{"formula": "Ga3AlN2As2", "sg": "Cm", "case": "(010) surface, 5.3 Å film", "xc": "HISS+SOC", "computed E_gap [eV]": 1.81}
{"formula": "NbPd₈", "sg": "No. 139", "xc": "rev-vdW-DF2", "density of states N(E) averaged over approximately E_F ± 0.2 eV [states/eV per atom]": 0.822}
{"formula": "Fe₄CoAl₂", "sg": "No. 166", "case": "Fe(Al)[0], 28-atom supercell, referenced to the pure elements", "xc": "r2SCAN", "remark": "doubtful", "formation enthalpy [eV]": 0.54}
{"formula": "Ag4In5", "sg": "C2/m", "case": "(100) surface, 5.0 Å film", "xc": "r2SCAN", "computed E_gap [eV]": 0.00}
{"formula": "CuAu3Ag2In4Sn2", "sg": "Fmm2", "xc": "r2SCAN", "density of states N(E) averaged over approximately E_F ± 0.4 eV [states/eV per atom]": 0.339, "alloy formation enthalpy from the P4̄m2 parent compounds Au₂AgIn₂Sn and Cu₂AgIn₂Sn [meV atom⁻¹]": -0.142}
{"formula": "Zr₃Ti₄NiSi₈", "sg": "No. 6", "case": "V(Si)[0] (site 1 of 8), calculated in a cell of 32 atoms", "xc": "r2SCAN", "density of states N(E) averaged over approximately E_F ± 0.4 eV [states/eV per atom]": 0.575}
{"formula": "ScTaS4", "sg": "P2/m", "xc": "r2SCAN-L", "remark": "doubtful: it includes the strain energy of another functional's geometry", "formation energy from the elements [eV atom⁻¹]": -1.50}
{"formula": "AgBO₂ (silver metaborate)", "sg": "No. 15", "xc": "rev-vdW-DF2", "directionally averaged hole effective mass (harmonic mean) [mₑ]": 1.844, "Hill shear modulus [GPa]": 24.61, "Young's modulus (Voigt–Reuss–Hill average) [GPa]": 67.11, "Poisson's ratio (Voigt–Reuss–Hill average)": 0.364, "longitudinal sound speed in the polycrystalline material [km/s]": 4.748, "polycrystalline transverse sound velocity [km/s]": 2.198}
{"formula": "FeGa₂Al₆", "sg": "No. 189", "case": "(101̄0) facet, 18.2 Å thick layer", "xc": "WC", "remark": "doubtful: it includes the strain energy of another functional's geometry", "E_surf [J/m^2]": 0.97}
{"formula": "CdIn₂SnO₆", "sg": "No. 146", "case": "V(O)[0] (site 1 of 2), calculated in a cell of 30 atoms", "xc": "DSH", "computed largest E_g near the Fermi energy [eV]": 1.830, "computed E_gap (HOMO-LUMO) [eV]": 1.830}
{"formula": "Sc₄Zr", "sg": "No. 87", "case": "(110) facet, 10.1 Å thick layer", "xc": "PBEsol", "workfunction [eV]": 3.04}
{"formula": "TaNiTe₂", "sg": "No. 53", "xc": "PET-OMat-S (machine-learned potential)", "remark": "doubtful: it includes the strain energy of another functional's geometry", "formation energy from the elements [eV atom⁻¹]": -0.38}
{"formula": "Ta₃WMo₈", "sg": "No. 1", "case": "Ti(Mo) (site 1 of 8), substituted fraction x = 1/16", "xc": "PBEsol", "density of states N(E) averaged over approximately E_F ± 0.4 eV [states/eV per atom]": 0.523}
{"formula": "Ti₂Cu₃Al", "sg": "No. 194", "case": "Sn(Al), substituted fraction x = 1/6", "xc": "HSE06", "energy of substitution [eV]": 0.29}
{"formula": "CsSc₂F₇", "sg": "No. 65", "case": "V(F)[0] (site 2 of 3), calculated in a cell of 30 atoms", "xc": "PBEsol", "total magnetic moment per cell [Bohr magnetons]": 1, "largest local magnetic moment (spin contribution) [Bohr magnetons]": 0.129}
{"formula": "rhombohedral Sb", "sg": "R-3m", "case": "Y substituting for Sb, 6.25% Y", "xc": "LDA", "density of states N(E) averaged over approximately E_F ± 0.4 eV [states/eV per atom]": 0.217}
{"formula": "CuS₂C₂O₆F₆", "sg": "No. 2", "case": "two-dimensional crystal, 1-layer-thick film", "xc": "r2SCAN+D3(BJ)", "directionally averaged hole effective mass (harmonic mean) [mₑ]": 2.666, "largest local magnetic moment (spin contribution) [Bohr magnetons]": 0.756}
{"formula": "Sc₂TiAs₃", "sg": "No. 139", "xc": "PBEsol", "density of states N(E) averaged over approximately E_F ± 0.2 eV [states/eV per atom]": 0.414, "Hill shear modulus [GPa]": 62.36, "Young's modulus (Voigt–Reuss–Hill average) [GPa]": 155.7, "elastic tensor component C11 [GPa]": 179.3, "elastic tensor component C12 [GPa]": 95.44, "elastic tensor component C13 [GPa]": 32.37}
{"formula": "AgNCO", "sg": "No. 11", "xc": "r2SCAN+D3(BJ)", "mean layer spacing [Å]": 5.602}
{"formula": "ordered ScSe₀.₂S₀.₈", "sg": "No. 166", "case": "Br(Se), substituted fraction x = 1/4", "xc": "r2SCAN", "energy of substitution [eV]": 1.30}
{"formula": "Rh₃Pt", "sg": "No. 139", "case": "(100) facet, 3.8 Å thick layer", "xc": "r2SCAN", "E_surf [J/m^2]": 2.51}
{"formula": "BaSrTa2O7", "sg": "Immm", "xc": "PBEsol", "computed largest E_g near the Fermi energy [eV]": 2.229, "computed E_gap (HOMO-LUMO) [eV]": 2.229}
{"formula": "CrNi₄", "sg": "No. 87", "case": "(001) facet, 6.9 Å thick layer", "xc": "PBEsol+DMFT", "long-time d-shell moment in the paramagnet (maximum over sites) [Bohr magnetons]": 4.480, "maximum short-time (τ = 0) d-shell moment [Bohr magnetons]": 4.546}
{"formula": "Sc₄Al₃N₇", "sg": "No. 160", "xc": "r2SCAN+D3(BJ)", "low-frequency dielectric constant": 32.7}
{"formula": "V₅RuGa₂", "sg": "No. 115", "xc": "BEEF-vdW", "density of states N(E) averaged over approximately E_F ± 0.4 eV [states/eV per atom]": 1.051}
{"formula": "Ti3Ta2NbRu6", "sg": "I4/mmm", "case": "neutral Ru vacancy (next to 2 Nb, 2 Ta and 4 Ti), 24-atom cell, from the pure elements", "xc": "PET-OMat-S (machine-learned potential)", "formation enthalpy [eV]": 1.79}
{"formula": "ordered Mg₀.₂Zn₀.₈O", "sg": "No. 71", "case": "(010) facet, 8.5 Å thick layer", "xc": "r2SCAN", "ionization potential [eV]": 5.14}
{"formula": "YLuCu₄O₈", "sg": "No. 82", "xc": "MACE-MPA-0 (machine-learned potential)", "formation energy from the elements [eV atom⁻¹]": -1.83}
{"formula": "In₄Al₃As₄Sb₃", "sg": "No. 44", "case": "V(As)[0] (site 4 of 4), calculated in a cell of 28 atoms", "xc": "r2SCAN", "mean radial shift ⟨Δr⟩ of the defect's first neighbours (negative if inward) [Å]": -0.274, "largest displacement magnitude among host-lattice atoms [Å]": 0.367}
{"formula": "CdSn₂O₂Br₂", "sg": "No. 12", "case": "two-dimensional crystal, number of layers: 3", "xc": "HSE12s", "ionization potential [eV]": 6.31}
{"formula": "FeNi₅P", "sg": "No. 123", "xc": "WC", "density of states N(E) averaged over approximately E_F ± 0.4 eV [states/eV per atom]": 0.620, "near-E_F spin polarization [%]": -32.89, "largest local magnetic moment (spin contribution) [Bohr magnetons]": 3.058}
{"formula": "HfPd14Ag", "sg": "P4/mmm", "case": "neutral Pd vacancy (site 5 of 5), 32-atom cell, from the pure elements", "xc": "vdW-DF-cx", "remark": "doubtful: it includes the strain energy of another functional's geometry", "formation enthalpy [eV]": 1.76}